DFT results

Crystal, Space group, System, Method, Remark, Result, experimental value
molybdenum trioxide (MoO3), Pbcn, -, HSE06, -, formation energy from the elements -1.9 eV per atom, "MoO3 (molybdite, Pnma): formation enthalpy -745.2 kJ/mol (298 K)"
Tl2LaSbS4, C2, (100) surface, r2SCAN+rVV10, -, surface energy γ 0.3 J m-2, -
Lu5Zr2TiN8, C2/m, -, PBEsol, -, K0 219 GPa, -
GaAlN2, P3m1, (01-13) surface, r²SCAN, -, surface energy γ 2.7 J m-2, -
Mg17Ga12, I-43m, -, r²SCAN, -, K0 51 GPa, -
CaScHf2Ni2CuSn2Sb2, R3m, -, r²SCAN, -, volumetric mass density 7.83 g/cc; E_coh 4.74 eV per atom; density of states at the Fermi level 0.094 per eV per atom, -
K2NiTe2, Immm, -, HSE06, -, calculated E_gap 1.3 eV, -
Mg5Sn3(CN2)2N6, R-3m, -, DD-r2SCANH with spin-orbit coupling, -, difference between the lowest direct and fundamental band gaps (E_dir − Eg) in DD-r2SCANH 0.02 eV, -
BeO, P63mc, -, r²SCAN, -, volumetric mass density 3.04 g/cc; energy above the lowest-energy combination of other phases -2960 meV/atom; E_coh 6.29 eV per atom, "BeO (hexagonal, P63mc): cohesive energy 6.07 eV per atom (atomization enthalpy at 298 K, thermochemical cycle); BeO (α, P63mc): density 3.01 g/cm³"
magnesium nitride (Mg3N2), Pbcn, temperature: 300, Boltzmann equation in r2SCAN, -, "r²SCAN-calculated mean κph at 300 K 10.4 W m-1 K-1; smallest principal value of the lattice thermal conductivity tensor at 300 K from the Boltzmann transport equation with r²SCAN 9.88 W m-1 K-1; anisotropy factor κ_lat(max)/κ_lat(min) at T = 300 K from the BTE with the r2SCAN meta-GGA 1.08; average relative linewidth ⟨Γ/ω⟩ at 300 K from the r2SCAN phonon Boltzmann equation 1.31 %; relative coherence contribution to the lattice thermal conductivity at 300 K (BTE, r2SCAN) 6.72 %", -
PbBiMnO4, P21/c, temperature: 300, Boltzmann equation in r2SCAN+U, -, mean phonon Γ/ω at 300 K (r2SCAN+U BTE) 4.66 %; wave-like tunneling fraction of the lattice thermal conductivity at 300 K from the Boltzmann transport equation with r2SCAN+U 30.35 %, -
NaAg3Bi2Ni4V6O24 (100) surface, I212121, -, r2SCAN+U, may be polar, surface energy γ 0.8 J m-2, -
Sc5HfTi2N8, C2/m, -, "r2SCAN, from the optical spectrum", -, free-carrier plasma energy 5.35 eV, -
lead hexaselenohypodiphosphate (Pb2P2Se6), R-3, "temperature: 600, bands: hse06, carriers: holes, doping: 19", phonons at Γ and the response to a field (r2SCAN), -, total (electronic + ionic) dielectric constant passed to AMSET 18.3; effective polar optical phonon energy 14 meV, -
TlCu3O2, P-3m1, -, r2SCAN+U, -, volumetric mass density 7.22 g/cc, -
Ga2TiO5, Pnma, -, r²SCAN, -, magnetization M 0.0 Bohr magnetons per atom, -
Zr6PbTe (221) surface, Pm-3, -, r2SCAN+rVV10, -, electron work function 3.6 eV, -
ScZr3Te4, P-3m1, -, r2SCAN+rVV10, -, atomic volume 24 Å^3/atom, -
indium sulfide (In2S3), I41/amd, -, HSE06, -, formation energy from the elements -0.7 eV per atom, "formation enthalpy -355.8 kJ/mol, or -0.7375 eV/atom (298 K)"
Si2Te3, Cm, temperature: 300, r2SCAN+rVV10, -, lattice thermal conductivity κL in the c direction at 300 K from the phonon BTE with the r2SCAN functional 0.37 W m-1 K-1, -
GaCrO3, R3c, -, r²SCAN, -, volumetric mass density 5.81 g/cc; energy above the lowest-energy combination of other phases 25 meV/atom; E_coh 5.21 eV per atom, -
YMn2Si2, I4/mmm, -, r²SCAN, -, magnetization M 0.0 Bohr magnetons per atom, -
TlNbSe3, P212121, -, r2SCAN+rVV10, -, G 18 GPa; E-modulus 46.1 GPa, -
BeAl2S4, I-4, temperature: 300, Boltzmann equation in r2SCAN, -, "r²SCAN-calculated mean κph at 300 K 24.1 W m-1 K-1; smallest principal value of the lattice thermal conductivity tensor at 300 K from the Boltzmann transport equation with r²SCAN 22.59 W m-1 K-1; anisotropy factor κ_lat(max)/κ_lat(min) at T = 300 K from the BTE with the r2SCAN meta-GGA 1.20; average relative linewidth ⟨Γ/ω⟩ at 300 K from the r2SCAN phonon Boltzmann equation 0.53 %; relative coherence contribution to the lattice thermal conductivity at 300 K (BTE, r2SCAN) 0.28 %", -